1. Mn$_{4}$FePt$_{3}$ (space group Pmmm, #47): PBEsol+DMFT maximum dynamically screened moment of a d shell in the paramagnetic state 3.787 μB, largest instantaneous d-shell magnetic moment 3.910 μB
2. LaZrPd2Ge2 (space group P-3m1): PBEsol+DMFT maximum dynamically screened moment of a d shell in the paramagnetic state 0.011 μB, largest instantaneous d-shell magnetic moment 0.787 μB, mass enhancement factor 1.010
3. Ru$_{2}$FeAl (space group Fm-3m, #225): PBEsol+DMFT (remark: not the ground state) maximum dynamically screened moment of a d shell in the paramagnetic state 2.506 μB, largest instantaneous d-shell magnetic moment 2.763 μB
4. Nd2Co2Al (space group Immm), at 20 GPa: PBEsol+DMFT maximum dynamically screened moment of a d shell in the paramagnetic state 0.129 μB, largest instantaneous d-shell magnetic moment 1.381 μB, mass enhancement factor 1.209
5. orthorhombic nickel monogermanide (space group Pnma, #62): PBEsol+DMFT maximum dynamically screened moment of a d shell in the paramagnetic state 0.026 μB, largest instantaneous d-shell magnetic moment 0.985 μB, mass enhancement factor 1.157
6. Ca2FeMoO6 (space group P4/mmm): PBEsol+DMFT maximum dynamically screened moment of a d shell in the paramagnetic state 4.384 μB, largest instantaneous d-shell magnetic moment 4.457 μB
7. CrFe$_{5}$Cu$_{2}$ (space group I4/mmm, #139): PBEsol+DMFT maximum dynamically screened moment of a d shell in the paramagnetic state 1.935 μB, largest instantaneous d-shell magnetic moment 2.589 μB, mass enhancement factor 4.412
8. YTi$_{2}$Ge$_{4}$ (space group Immm, #71): PBEsol+DMFT maximum dynamically screened moment of a d shell in the paramagnetic state 0.141 μB, largest instantaneous d-shell magnetic moment 1.643 μB, mass enhancement factor 1.130
9. MoReGaC (space group P-3m1, #164), on the lattice of MoMnGaC: PBEsol+DMFT maximum dynamically screened moment of a d shell in the paramagnetic state 0.106 μB, largest instantaneous d-shell magnetic moment 1.743 μB, mass enhancement factor 1.036
10. Mn$_{2}$CoPd$_{9}$ (space group I4/mmm, #139), I4/mmm order with 56% unlike pairs: PBEsol+DMFT maximum dynamically screened moment of a d shell in the paramagnetic state 4.037 μB, largest instantaneous d-shell magnetic moment 4.122 μB
11. RhRu$_{7}$ (space group Fm-3m, #225): PBEsol+DMFT maximum dynamically screened moment of a d shell in the paramagnetic state 0.153 μB, largest instantaneous d-shell magnetic moment 1.603 μB, mass enhancement factor 1.220
12. Fe$_{2}$CoPt$_{3}$ (space group Cmmm, #65), at 10 GPa: PBEsol+DMFT maximum dynamically screened moment of a d shell in the paramagnetic state 2.633 μB, largest instantaneous d-shell magnetic moment 2.848 μB
13. Hf3Ti3CoSeS (space group P-6), +1.6% biaxial strain in the (0001) plane, other dimensions held: PBEsol+DMFT maximum dynamically screened moment of a d shell in the paramagnetic state 0.145 μB, largest instantaneous d-shell magnetic moment 1.616 μB, mass enhancement factor 1.152
14. Sc$_{2}$TiZnN (space group P4/mmm, #123), -3% uniaxial strain along [001]: PBEsol+DMFT maximum dynamically screened moment of a d shell in the paramagnetic state 0.232 μB, largest instantaneous d-shell magnetic moment 1.614 μB, mass enhancement factor 1.165
15. Zr$_{3}$NbTi$_{2}$Ge$_{4}$ (space group Amm2, #38), +1.6% biaxial strain in the (100) plane: PBEsol+DMFT maximum dynamically screened moment of a d shell in the paramagnetic state 0.276 μB, largest instantaneous d-shell magnetic moment 1.749 μB, mass enhancement factor 1.144
16. Mn$_{3}$CoFe$_{6}$Ni$_{6}$ (space group I4mm, #107): PBEsol+DMFT maximum dynamically screened moment of a d shell in the paramagnetic state 3.073 μB, largest instantaneous d-shell magnetic moment 3.359 μB
17. Sn3PdNi12 (space group P4/mmm): PBEsol+DMFT maximum dynamically screened moment of a d shell in the paramagnetic state 0.354 μB, largest instantaneous d-shell magnetic moment 1.029 μB, mass enhancement factor 1.875
18. MgFePd$_{6}$ (space group Cmcm, #63): PBEsol+DMFT maximum dynamically screened moment of a d shell in the paramagnetic state 2.938 μB, largest instantaneous d-shell magnetic moment 3.043 μB
19. Mn$_{4}$VFeGe$_{2}$N$_{2}$ (space group I422, #97): PBEsol+DMFT maximum dynamically screened moment of a d shell in the paramagnetic state 1.459 μB, largest instantaneous d-shell magnetic moment 2.392 μB, mass enhancement factor 3.127
20. beta-chromium heminitride (space group P-31m, #162), -1.6% uniaxial strain along [0001]: PBEsol+DMFT maximum dynamically screened moment of a d shell in the paramagnetic state 0.461 μB, largest instantaneous d-shell magnetic moment 2.068 μB, mass enhancement factor 1.547
21. Ru$_{9}$O$_{10}$ (space group P-1, #2): PBEsol+DMFT maximum dynamically screened moment of a d shell in the paramagnetic state 0.910 μB, largest instantaneous d-shell magnetic moment 1.835 μB, mass enhancement factor 1.798
22. TiAuIn$_{2}$ (space group P4/mmm, #123): PBEsol+DMFT maximum dynamically screened moment of a d shell in the paramagnetic state 0.270 μB, largest instantaneous d-shell magnetic moment 1.713 μB, mass enhancement factor 1.234
23. Cr$_{4}$TiSe$_{8}$ (space group P-3m1, #164): PBEsol+DMFT maximum dynamically screened moment of a d shell in the paramagnetic state 2.996 μB, largest instantaneous d-shell magnetic moment 3.268 μB
24. Co$_{2}$Ti$_{3}$Ge$_{4}$ (space group C2/m, #12): PBEsol+DMFT maximum dynamically screened moment of a d shell in the paramagnetic state 0.194 μB, largest instantaneous d-shell magnetic moment 1.654 μB, mass enhancement factor 1.292
25. LiAgCrO4 (space group I-4): PBEsol+DMFT maximum dynamically screened moment of a d shell in the paramagnetic state 0.000 μB, largest instantaneous d-shell magnetic moment 1.687 μB
26. pyrochlore Lu2V2O7 (space group Fd-3m), at 8 GPa: PBEsol+DMFT maximum dynamically screened moment of a d shell in the paramagnetic state 0.977 μB, largest instantaneous d-shell magnetic moment 1.522 μB
27. Mn2Au3 (space group I4/mmm), +3% biaxial strain in the (001) plane: PBEsol+DMFT maximum dynamically screened moment of a d shell in the paramagnetic state 3.869 μB, largest instantaneous d-shell magnetic moment 3.957 μB
28. MnCo4Ga3 (space group Pmmm): PBEsol+DMFT maximum dynamically screened moment of a d shell in the paramagnetic state 3.369 μB, largest instantaneous d-shell magnetic moment 3.564 μB
29. VPtGa (space group Cmcm, #63), -4.5% uniaxial strain along [010], other dimensions held: PBEsol+DMFT maximum dynamically screened moment of a d shell in the paramagnetic state 0.979 μB, largest instantaneous d-shell magnetic moment 2.130 μB, mass enhancement factor 1.833
30. Mn$_{2}$MoSeTe$_{5}$ (space group Cm, #8): PBEsol+DMFT maximum dynamically screened moment of a d shell in the paramagnetic state 3.091 μB, largest instantaneous d-shell magnetic moment 3.356 μB
31. Mg$_{2}$In$_{3}$MnS$_{8}$ (space group R-3m, #166), at 0.5 GPa: PBEsol+DMFT maximum dynamically screened moment of a d shell in the paramagnetic state 3.976 μB, largest instantaneous d-shell magnetic moment 4.100 μB
32. Ba$_{2}$MnTeO$_{6}$ (space group P4/mmm, #123), P4/mmm order with 33% unlike pairs: PBEsol+DMFT maximum dynamically screened moment of a d shell in the paramagnetic state 4.171 μB, largest instantaneous d-shell magnetic moment 4.271 μB